Calculated properties

| formula | space group | case | theory | remark | result |
|---|---|---|---|---|---|
| 10-cation-layer free-standing (0001) slab of hexagonal wurtzite GaN (P63mc) | - | 2×2 supercell, 1 N³⁻ per 35 Å² cell moved from the −P face to the +P face | r2SCAN+rVV10 | not checked against measurements | mean metal–ligand bond distance ⟨d⟩ in metal layer 7 numbered from the positive polar face 1.947 Å; mean metal–ligand bond distance ⟨d⟩ in metal layer 8 numbered from the positive polar face 1.947 Å; mean metal–ligand bond distance ⟨d⟩ in metal layer 9 numbered from the positive polar face 1.944 Å; mean metal–ligand bond distance ⟨d⟩ in metal layer 10 numbered from the positive polar face 1.884 Å |
| tungsten silicide (WSi₂) | I4/mmm | He diffusing interstitially, (001) plane, fastest direction, P_He = 1 bar, dilute-solution assumption, ignoring compound formation | PBEsol + harmonic transition-state theory on rescaled r2SCAN geometries and vibrations | not checked against measurements | log10 P (permeability in atoms/m/s, T = 100 °C) -66.5; log10 P (permeability in atoms/m/s, T = 400 °C) -29.7; log10 P (permeability in atoms/m/s, T = 800 °C) -12.6 |
| amorphous oxide of In and Zn in the atomic ratio 1:3 | - | O atom (of a hydroxyl; neighbours Zn at 1.97 Å (which has 4 O), Zn at 2.00 Å (4 O), Zn at 2.05 Å (4 O); H at 1.017 Å; 1.02 Å from the defect) at two interstitial H from a split H2 (charge 0; as one H on metal and a hydroxyl; the metals nearest to either H are Zn at 1.6 Å, Zn at 2.3 Å, Zn at 2.4 Å, Zn at 2.4 Å and Zn at 2.6 Å) | r²SCAN | such values missed their lab check; a learned potential made the glass | ¹⁷O quadrupolar coupling constant C_Q -3.11 MHz; quadrupole asymmetry parameter η 0.40 |
| non-crystalline Ga₂O₃ | - | O atom (bonded to 3 Ga; 2.86 Å from the defect) at an O vacancy with one H 3.0 Å away (charge -1; as H on metal; the missing O was bonded to 3 Ga; the metals nearest to the vacant site are Ga at 1.5 Å, Ga at 1.8 Å, Ga at 2.3 Å, Ga at 3.2 Å and Ga at 3.5 Å) | r²SCAN | such values missed their lab check; a learned potential made the glass; metals trap two of the electrons | ¹⁷O quadrupolar coupling constant C_Q 5.06 MHz; quadrupole asymmetry parameter η 0.37 |
| HfO2 | Pca21 | Si on Hf's site, charge -1, C1 symmetry, atom: the defect's Si, with 3 O as neighbours | r²SCAN | - | maximum eigenvalue of the atom's 3×3 on-site Hessian block (all other atoms frozen) 30.0 eV/Å²; on-site force constant along the intermediate principal axis (all other atoms fixed) 24.9 eV/Å²; minimum principal value of the onsite force-constant tensor Φ_ii (all other atoms clamped) 18.3 eV/Å² |
| zinc monoxide (ZnO) | P6₃mc | wurtzite phase, (0001) biaxial tension, equal in-plane strains, zero stress normal to the plane | PBEsol | not checked against measurements | first-peak true stress of the perfect crystal in biaxial tension 10.3 GPa; in-plane equibiaxial strain ΔL/L_0 at the stress peak 6.5 % |
| hydroxylated α-Al₂O₃(0001) surface bearing 15.3 bridging OH per nm² | - | reaction O-H* + As(NMe2)3 → O-As(NMe2)2* + HNMe2 (first ligand exchange), periodic cell with a 1.37 nm² cross section | HSE06-D3(BJ)//r2SCAN+rVV10 | r2SCAN+rVV10 missed its lab check on barriers; includes a rearrangement after desorption | overall energy barrier including desorption (largest rise from any state to a subsequent one) 1.21 eV |
| rock-salt MgO with 4 Y for Mg and 2 Mg vacancies in 16 formula units | - | lowest arrangement found, stress-free, space group C2, pseudocubic axes a ≤ b ≤ c, single domain at 0 K and fixed strain | r2SCAN+rVV10 with PBEsol's Born charges and ε∞ | this method missed its lab check; r2SCAN+rVV10 misses the rise in permittivity seen in real (Be,Mg)O films | ⟨ε_s⟩ 24.1; ε_s along a 11.1; total (electronic + ionic) dielectric constant along b 30.6; static dielectric constant along c 30.6 |
| elemental tantalum (Ta) | P4₂/mnm | Heᵢ, additional low-lying site, He in 4-fold Ta coordination, offset by 1.88 Å from the nearest unrelaxed Ta position | PBEsol on rescaled r2SCAN geometries | not checked against measurements | E − E_ref (no ZPE, ref. = most stable site in r2SCAN, with He adjacent to 4 Ta) 0.23 eV |
| In at the [0001] Σ13 (31-40) symmetric tilt grain boundary in hcp Ru | - | one segregated atom for every 0.83 nm² of boundary | RPBE | only its sign in r2SCAN was checked against measurements; the host has moments that may be an artifact | solute-induced change in the work of separation per solute atom in the Rice-Wang model, lowest-energy site on either fracture surface (negative = embrittling) -1.49 eV |
| α-cristobalite SiO₂(101) surface with 4.9 single silanol groups per nm² | - | band of the Si-O stretch of OH bonded to Si and Zr (one mode per cell) at the reacting site after the step Zr-O-H* + Hf(NMe2)4 → Zr-O-Hf(NMe2)3* + HNMe2 (earlier: ZrCl4 binds at O-H and loses Cl as HCl, then H2O replaces the grafted group's Cl with OH, releasing HCl (three times)), lateral cell size 1.6 nm² | rev-vdW-DF2 | such values missed their lab check in r2SCAN+rVV10; the product may have lower forms | vibrational frequency in the harmonic approximation 830 cm^-1 |
| Mg on Ga's site near the interface of amorphous Al2O3 on amorphous InGa3Zn2O8 | - | 0.3 Å into the amorphous InGa3Zn2O8 from interface 1, at a site bonded to 4 O | TASK | one site in one model; the glass itself may hold the carrier; the same calculation in HSE06 missed its lab check | thermodynamic transition level ε(0/-1) relative to the valence band maximum of amorphous InGa₃Zn₂O₈ 0.17 eV |
| polar α-In₂Se₃-type monolayer Ga₂Se₃ covered with a monolayer of BN | - | √7×√7 on √3×√3 cells, rotated by 11°, the polar layer strained to fit, as the polar layer's dipole switches from away from BN to toward it | optB86b-vdW | not checked against measurements; sensitive to the choice of valence shells | ΔE 0.42 meV/Å² |
| a Ga vacancy with added H near the interface of Si3N4 on the polar faces of Al0.25Ga0.75N | - | 3.2 Å into the Al0.25Ga0.75N from interface 1, the metal face, (0001), of Al0.25Ga0.75N against Si3N4 | HSE06 | one site in one model; not checked against measurements | passivation energy referenced to molecular H₂ (negative = exothermic, E_F at mid-gap of Al₀.₂₅Ga₀.₇₅N) -2.77 eV |
| an extra Ir atom in amorphous MgSiO3 | - | charge +3, Fermi level at mid-gap, mean over cells' lowest sites | r2SCAN+rVV10 on r2SCAN geometries | not checked against measurements; a learned potential made the glass | formation energy in the Ir-rich limit (bulk Ir reference) 6.06 eV; solution energy referenced to the isolated Ir atom -1.52 eV |
| gas-phase reaction Hf(NiPr2)(OMe)3 → Hf(OMe)3 + NiPr2 | - | - | a collision-limit estimate on r2SCAN-D4//PBE0-D3(BJ) | not checked against measurements | upper bound on log10(k∞/s⁻¹) at 200 °C -17.6; upper bound on log10(k∞/s⁻¹) at 300 °C -10.8; upper bound on log10(k∞/s⁻¹) at 400 °C -6.1 |